Calculated properties

Q: What does r2SCAN give for α′-FeCo (biaxial ε_∥ = +4.5%, (110) plane)?
A: The N(E) within ~0.2 eV of E_F is 0.302 states/eV per atom, the mean magnitude of the group velocity on the Fermi surface is 6.965 10⁵ m/s, the spin polarization P close to the Fermi level is -14.10 %, the maximum spin magnetic moment on a single atom is 3.149 μ_B, the orbital part of the moment on the most strongly magnetic element is 0.046 μ_B and the strain energy is 52.98 meV atom⁻¹.
When unstrained FeCo (Pm-3m) is measured, the ordered moment is 2.9 μB (for Fe, ordered alloy, neutron diffraction and magnetometer).

Task: estimate the GAM result for Y2Ni2Ga3 [C2/m].
Answer: ΔE_f -0.59 eV atom⁻¹

Task: estimate the TM result for IrSr₂Ge [R3m].
Answer: atomic volume 32.1 Å³ per atom

Q: What does r2SCAN give for Cu₄HfMg [F-43m]?
A: The ΔE_f is -0.14 eV atom⁻¹.

Task: estimate the vdW-DF2 result for Y3NiZn2Al3 [P-62m] (-1% uniaxial strain along [0001]).
Answer: atomic volume 20.6 Å³ per atom

Q: What does GAM give for AlY₈Sb₃Te₄ [R-3m]?
A: The N(E) within ~0.4 eV of E_F is 0.366 states/eV per atom.

Task: estimate the PBEsol result for C4H12Cl2CoN20 [P4nc] (at 16 GPa).
Answer: magnetization M 0.03 Bohr magnetons per atom

Q: What does SevenNet-0 (machine-learned potential) give for AuW₄GeC₂ [P-6m2] (lattice parameters set to Cr₄AuGeC₂ values)?
A: The bulk modulus B_0 is 667 GPa.

Q: What does rev-vdW-DF2 give for ordered BCl₁.₅I₁.₅ [P-6] (pressurized to 1.5 GPa)?
A: The atomic volume is 29.7 Å³ per atom.

Task: estimate the HSE06+D3(BJ) result for InSbSeTe₂ [R3m] (pressurized to 2 GPa).
Answer: optical absorption threshold at 10 per micron 1.382 eV, reflectance R at λ = 589 nm 51.00 %, refractive index at 589 nm 4.032, k at 589 nm 2.756, refractive index at 193 nm 1.218 and k at 193 nm 1.779

Q: What does r2SCAN give for MoBaF₆ [R-3]?
A: The spin polarization P close to the Fermi level is 100 % and the maximum spin magnetic moment on a single atom is 1.742 μ_B.

Task: estimate the PBEsol result for AlAuS₂ [R3m].
Answer: k at 193 nm 2.159

Task: estimate the PBEsol result for ScAg₂NaCl₆ [R3] (remark: doubtful).
Answer: CBM effective mass 2.55 m0

Task: estimate the LDA result for PdNi₂Pt₄Fe [Pm] (lattice parameters set to FeCo₄Ni₂Pd values).
Answer: N(E) within ~0.2 eV of E_F 1.185 states/eV per atom, spin polarization P close to the Fermi level -16.54 % and maximum spin magnetic moment on a single atom 2.364 μ_B

Q: What does HSE06 give for ZrHf₄Se₈Te₂ [P3m1]?
A: The calculated band gap E_g is 0.00 eV.

Q: What does PBEsol give for Bi₂Sn₂InTl [Pc]?
A: The calculated band gap E_g is 0.00 eV.

Q: What does r2SCAN+D3(BJ) give for C₇H₈O₂Te [P-1] (pressurized to 4 GPa)?
A: The lattice parameter a is 7.283 Å, the lattice constant b is 7.629 Å, the unit-cell parameter c is 7.595 Å, the mass per unit volume is 2.645 g/cm³, the mean nearest-neighbour distance is 1.199 Å and the min. O–1NN distance is 1.238 Å.

Task: estimate the PBEsol result for Ir₂Nb₃Zr₃ [Pmm2] (sheared by +3.38% between the [100] and [001] axes).
Answer: N(E) within ~0.2 eV of E_F 0.814 states/eV per atom, strain energy 3.167 meV atom⁻¹ and shear stress 1.684 GPa

Q: What does PBEsol give for Mg2SnSiN4 [Ama2]?
A: The orientationally averaged effective hole mass (harmonic average) is 1.134 m0 and the energy per atom referenced to the I-42m atomic arrangement is 37.09 meV atom⁻¹.

Task: estimate the r2SCAN result for CuMg₂ [Fm-3m].
Answer: ΔE_f 0.11 eV atom⁻¹
Experimentally, CuMg2 (Fddd) has a formation enthalpy of -28.8 kJ/mol (298 K).

Task: estimate the r2SCAN result for Pb₂TiLiO₆ [R3].
Answer: ΔE_f -1.88 eV atom⁻¹

Task: estimate the PET-OMat-S (machine-learned potential) result for a two-dimensional crystal of ReOsO₆ (in-plane ε_xx = ε_yy = +0.8%).
Answer: strain energy 2.179 meV atom⁻¹ and average in-plane stress (tensile positive) 2.393 N/m

Task: estimate the HSE06 result for PtTaSi [F-43m].
Answer: N(E) within ~0.2 eV of E_F 0.877 states/eV per atom and mean magnitude of the group velocity on the Fermi surface 4.211 10⁵ m/s

Q: What does PBEsol give for PbB₂Se₄ [I422] (remark: doubtful)?
A: The orientationally averaged effective hole mass (harmonic average) is 0.409 m0.

Q: What does HSE06@PBE give for LuLaMgO₄ [Aem2] (pressurized to 4 GPa)?
A: The calculated band gap E_g is 5.85 eV.

Task: estimate the HSE06 result for CoAu3Ta4 [P-3m1].
Answer: ΔE_f 0.56 eV atom⁻¹

Q: What does r2SCAN give for FeAuSb4 [P2/m] (remark: doubtful: it includes the strain energy of another functional's geometry)?
A: The ΔE_f is 0.03 eV atom⁻¹.

Q: What does SevenNet-l3i5+D3(BJ) (machine-learned potential) give for COSe [R3m] (biaxial ε_∥ = +1.5%, (10-10) plane) (remark: without LO-TO splitting)?
A: The maximum zone-center phonon frequency (no LO-TO splitting) is 2061 cm⁻¹.

Task: estimate the PBEsol result for Fe₉PdPt₂ [P4/mmm] (-1.5% axial strain along [001] at fixed cross-section).
Answer: magnetization M 2.05 Bohr magnetons per atom

Task: estimate the r2SCAN+D3(BJ) result for Sn₂TiS₅Se [Cm] (remark: doubtful).
Answer: orientationally averaged effective hole mass (harmonic average) 0.418 m0

Q: What does PET-OMAD-S+D3(BJ) (machine-learned potential) give for C₂H₈ClN₅O [P-1] (uniaxially strained by -4.5% along [001])?
A: The strain energy is 1.687 meV atom⁻¹ and the σ_uniaxial (tensile > 0) is -0.867 GPa.

Task: estimate the r2SCAN result for Ca₄Cs₄AsPSb₂ [Aem2] (pressurized to 1.5 GPa).
Answer: longest Cs bond length in the first coordination shell 4.646 Å and (V − V_0)/V_0 -6.341 %